NaAgF₄ (I4/mcm) | r²SCAN+rVV10 | ρ: 4.48 g/cm3 | E_hull (compound itself excluded from the hull): -96 meV/atom | E_coh: 3.21 eV atom⁻¹; vs experimental value: density = 4.23 g/cm³ (KBrF4 type, powder, X-ray density)